Calculations on rhombohedral ScInO₃ [R32] with MACE-MPA-0 (machine-learned potential) yield a mean atomic volume of 12.6 Å³/atom.